With r2SCAN, we obtain for Rh₂BiPS₂ [P2₁] an onset of strong absorption (10 per μm) of 1.312 eV, a reflectance at 589 nm of 51.34 %, a refractive index at 589 nm of 4.614, an extinction coefficient at 589 nm of 2.531, a refractive index at 193 nm of 1.407 and an extinction coefficient at 193 nm of 1.930.
Calculations on Sr₃Ta₂O₈ [R3̄m] with evGW0@r²SCAN yield an onset of strong absorption (10 per μm) of 7.264 eV, a reflectance at 589 nm of 8.885 %, a refractive index at 589 nm of 1.849, an extinction coefficient at 589 nm of 0.000, a refractive index at 193 nm of 2.277 and an extinction coefficient at 193 nm of 0.017.
With DD-RSH-CAM, we obtain for ordered Li₄Sr₀.₅Ca₀.₅Bi₂ [P2/m] an onset of strong absorption (10 per μm) of 2.010 eV, a reflectance at 589 nm of 42.48 %, a refractive index at 589 nm of 4.645, an extinction coefficient at 589 nm of 0.661, a refractive index at 193 nm of 0.814 and an extinction coefficient at 193 nm of 1.994.
Calculations on LiAg₂PSe₄ [I4̄2m] with PBEsol yield an onset of strong absorption (10 per μm) of 1.633 eV, a reflectance at 589 nm of 26.22 %, a refractive index at 589 nm of 2.886, an extinction coefficient at 589 nm of 0.738, a refractive index at 193 nm of 2.100 and an extinction coefficient at 193 nm of 1.501.
With HSE06+D3, we obtain for AlGeS₃ [P3̄1m] an onset of strong absorption (10 per μm) of 3.608 eV, a reflectance at 589 nm of 19.86 %, a refractive index at 589 nm of 2.608, an extinction coefficient at 589 nm of 0.000, a refractive index at 193 nm of 2.891 and an extinction coefficient at 193 nm of 1.465.
Calculations on Zn₃As₂O₈ [P1̄] with r2SCAN yield an onset of strong absorption (10 per μm) of 4.506 eV, a reflectance at 589 nm of 9.784 %, a refractive index at 589 nm of 1.910, an extinction coefficient at 589 nm of 0.000, a refractive index at 193 nm of 1.973 and an extinction coefficient at 193 nm of 0.561.
With HSE06, we obtain for NaHS [Pmc21] an onset of strong absorption (10 per μm) of 5.643 eV, a reflectance at 589 nm of 6.546 %, a refractive index at 589 nm of 1.688, an extinction coefficient at 589 nm of 0.000, a refractive index at 193 nm of 2.306 and an extinction coefficient at 193 nm of 0.311.
With PBEsol, we obtain for Ni substituting for Mg in Mg2GeO4 [I41/amd] (1 in 8) an onset of strong absorption (10 per μm) of 3.383 eV, a reflectance at 589 nm of 11.57 %, a refractive index at 589 nm of 2.031, an extinction coefficient at 589 nm of 0.014, a refractive index at 193 nm of 2.044 and an extinction coefficient at 193 nm of 0.466.
Calculations on SrSnF₆ [R3̄m] with r2SCAN yield an onset of strong absorption (10 per μm) of 6.944 eV, a reflectance at 589 nm of 3.976 %, a refractive index at 589 nm of 1.498, an extinction coefficient at 589 nm of 0.000, a refractive index at 193 nm of 1.733 and an extinction coefficient at 193 nm of 0.051.
Calculations on the V_O⁰ defect (next to 1 Ge, 1 Hf and 1 Sn) in HfSn₂GeO₈ [Immm] (24 atoms per supercell) with r2SCAN yield an onset of strong absorption (10 per μm) of 2.640 eV, a reflectance at 589 nm of 15.54 %, a refractive index at 589 nm of 2.301, an extinction coefficient at 589 nm of 0.000, a refractive index at 193 nm of 2.294 and an extinction coefficient at 193 nm of 0.690.
Calculations on the Ba_Sr defect in SrSnO₃ [Imma] (dopant: Ba, 12.5%) with r2SCAN yield an onset of strong absorption (10 per μm) of 4.045 eV, a reflectance at 589 nm of 11.71 %, a refractive index at 589 nm of 2.040, an extinction coefficient at 589 nm of 0.000, a refractive index at 193 nm of 2.331 and an extinction coefficient at 193 nm of 0.296.
With HSE06, we obtain for ordered B₂CSe₀.₅S₀.₅ [I4̄] an onset of strong absorption (10 per μm) of 5.004 eV, a reflectance at 589 nm of 21.42 %, a refractive index at 589 nm of 2.723, an extinction coefficient at 589 nm of 0.003, a refractive index at 193 nm of 4.042 and an extinction coefficient at 193 nm of 0.775.
Calculations on HfTeSCl2 [Cm] with r2SCAN yield an onset of strong absorption (10 per μm) of 1.928 eV, a reflectance at 589 nm of 27.41 %, a refractive index at 589 nm of 2.964, an extinction coefficient at 589 nm of 0.788, a refractive index at 193 nm of 1.926 and an extinction coefficient at 193 nm of 1.011.
Calculations on ZrAuIn [F4̄3m] with HSE06 yield an onset of strong absorption (10 per μm) of 1.279 eV, a reflectance at 589 nm of 53.43 %, a refractive index at 589 nm of 5.161, an extinction coefficient at 589 nm of 2.525, a refractive index at 193 nm of 1.529 and an extinction coefficient at 193 nm of 2.410.
Calculations on CsHg₂TlTe₄ [I222] with mTASK yield an onset of strong absorption (10 per μm) of 2.190 eV, a reflectance at 589 nm of 28.81 %, a refractive index at 589 nm of 3.304, an extinction coefficient at 589 nm of 0.203, a refractive index at 193 nm of 1.851 and an extinction coefficient at 193 nm of 1.023.
Calculations on perovskite BiInO₃ [Pna2₁] with r²SCAN-L yield an onset of strong absorption (10 per μm) of 3.365 eV, a reflectance at 589 nm of 19.32 %, a refractive index at 589 nm of 2.569, an extinction coefficient at 589 nm of 0.000, a refractive index at 193 nm of 1.871 and an extinction coefficient at 193 nm of 1.493.